Formula  Case  Method  Total magnetic moment per atom [μB/atom]
rock-salt CrC  ε$_{biax}$ = -0.8% in the (110) plane  r2SCAN+SOC  0.94